First-principles data

Q: What does GGA-PBEsol give for Y4TaN5 [I4]?
A: The formation enthalpy is -1.72 eV/atom.